Calculated properties

the reaction SiHCl3* → SiCl3* + H* on Si-terminated Mo3Si(110) precovered with 14.8 F per nm², 1.35 nm² cell by optB88-vdW//rev-vdW-DF2 (remark: the same calculation in rev-vdW-DF2 missed its lab check on clean surfaces' barriers; the surface itself rearranges; the layer rearranges into a lower form than its reference; the layer has a lower arrangement that the search missed; counts from the reactant's rearranged layer; the top may be too high, as its layer is in a higher form than the reactant's; may include a further rebuilding of the surface; the barrier may be too low, as DFT didn't follow the whole path) -> E_a from the adsorbed reactant 1.58 eV
the reaction Al(Me-amd)(C2H5)2* → Al(Me-amd)(C2H5)* + C2H5* on Al-terminated NiAl(100), Me-amd: N,N'-dimethylacetamidinate by r2SCAN+rVV10//rev-vdW-DF2 (remark: the same calculation in rev-vdW-DF2 missed its lab check; a bond is so stretched that an adsorbate may be little more than its pieces) -> E_a from the adsorbed reactant 0.56 eV
the reaction Mo((CH3)3CN)2Cl2* → Mo(CH3C(CH2)(CH3)N)((CH3)3CN)Cl2* + H* on Mo(110) precovered with 5.7 CH3 per nm², 1.75 nm² cell by rev-vdW-DF2 (remark: this method missed its lab check on clean surfaces' barriers; a ligand has nearly left the adsorbed molecule) -> E_a from the adsorbed reactant 0.88 eV
Si3H8* → SiH3SiH2SiH2* + H*, Co/Si-terminated CoSi(100), 3.2 Me-amd nm⁻² precoverage, 1.56 nm² cell, Me-amd: N,N'-dimethylacetamidinate by rev-vdW-DF2 (remark: this method missed its lab check on clean surfaces' barriers; it may split as it lands; the layer has a lower arrangement that the search missed) -> E_a from the adsorbed reactant 0.50 eV
the reaction HCHO* → CH2* + O* on Ru(0001) precovered with 2.9 PF3 per nm², 1.02 nm² cell by r2SCAN+rVV10//rev-vdW-DF2 (remark: the same calculation in rev-vdW-DF2 missed its lab check on clean surfaces' barriers) -> E_a from the adsorbed reactant 0.93 eV, E_TS − E(separately adsorbed products) 2.12 eV, ΔE_TS relative to the clean surface (gas-phase reference for both) 0.01 eV
the reaction CH2CN* → CHCN* + H* on Hf/N-terminated HfN(100) by optB88-vdW//rev-vdW-DF2 (remark: the same calculation in rev-vdW-DF2 missed its lab check) -> E_a from the adsorbed reactant 1.21 eV
the reaction HN(CH3)2* → CH3NHCH2* + H* on Co/Si-terminated CoSi2(110) by optB88-vdW//rev-vdW-DF2 (remark: the same calculation in rev-vdW-DF2 missed its lab check) -> E_a from the adsorbed reactant 1.09 eV, energy of the activated complex relative to the reactant in the gas phase -0.22 eV
the reaction ScCp2Cl* → ScCp2* + Cl* on Al/Sc-terminated Al3Sc(111) precovered with 15.3 Al per nm², 2.03 nm² cell by r2SCAN+rVV10//rev-vdW-DF2 (remark: the same calculation in rev-vdW-DF2 missed its lab check on clean surfaces' barriers; the surface itself rearranges; the layer rearranges into a higher form than its reference, and a lower one may exist; only an estimate, as no saddle converged) -> E_a from the adsorbed reactant 0.81 eV, energy of the activated complex relative to the reactant in the gas phase -0.76 eV
SiH3Cl* → SiH2Cl* + H* on Si-terminated C54-TiSi2(111) with 5.9 I/nm² preadsorbed, slab area 1.36 × 10⁻¹⁴ cm² per cell by optB88-vdW//rev-vdW-DF2 (remark: the same calculation in rev-vdW-DF2 missed its lab check on clean surfaces' barriers; the layer has a lower arrangement that the search missed; the saddle has no imaginary mode on a rigid slab; the surface itself rearranges; the layer rearranges into a higher form than its reference, and a lower one may exist) -> E_a from the adsorbed reactant 0.68 eV
the reaction Al(N(CH3)2)3* → Al(N(CH3)2)2* + N(CH3)2* on Al-terminated RuAl(100) precovered with 2.5 (Cp) per nm², 1.61 nm² cell by RPBE//rev-vdW-DF2 (remark: the reactant is unbound in this method, so this means little; the top lies below the separated reactants or products) -> E_a from the adsorbed reactant -0.06 eV
reaction Ir(CH2CHCHCH2)(Cp)* → Ir(CH2CHCCH2)(Cp)* + H* on Ir(211) precovered with 5.5 H per nm², slab area 1.82 × 10⁻¹⁴ cm² per cell by RPBE//rev-vdW-DF2 -> E_a from the adsorbed reactant 0.77 eV, energy of the activated complex relative to the reactant in the gas phase -0.42 eV
reaction CHCHCC* → C2H2* + C2* on Al/Cu-terminated η2-CuAl(001) (axes b < c < a) by rev-vdW-DF2 (remark: this method missed its lab check) -> E_a from the adsorbed reactant 1.08 eV
reaction Ta(NH2)Cp(CO)2* → Ta(NH2)Cp(CO)* + CO* on N-terminated ε-TaN(10-11) by RPBE//rev-vdW-DF2 -> E_a from the adsorbed reactant 0.31 eV
reaction Pt(CH3)3(Cp)* → Pt(CH3)2(Cp)* + CH3* on Si-terminated PtSi(011) (axes b < a < c) precovered with 2.5 H per nm², slab area 1.58 × 10⁻¹⁴ cm² per cell by r2SCAN+rVV10//rev-vdW-DF2 (remark: the same calculation in rev-vdW-DF2 missed its lab check on clean surfaces' barriers; only an estimate, as no saddle converged) -> E_a from the adsorbed reactant 0.55 eV
the reaction Mo((CH3)3CNH2)((CH3)3CN)(NH)* → Mo((CH3)3CN)(NH)* + (CH3)3CNH2* on Mo/N-terminated β-Mo2N(001) by rev-vdW-DF2 (remark: this method missed its lab check) -> E_a from the adsorbed reactant 0.58 eV
Ni(CH2CHCH2)2* → Ni(CH2CHCH2)(CH2CHCH)* + H* on the Si-terminated NiSi2(111) surface with 5.2 CH2CHCH2/nm² preadsorbed, slab area 1.15 × 10⁻¹⁴ cm² per cell by rev-vdW-DF2 (remark: this method missed its lab check on clean surfaces' barriers; the surface itself rearranges; it may split as it lands; the layer has a lower arrangement that the search missed; the layer rearranges into a higher form than its reference, and a lower one may exist; the search may have missed a lower arrangement of the layer) -> E_a from the adsorbed reactant 1.80 eV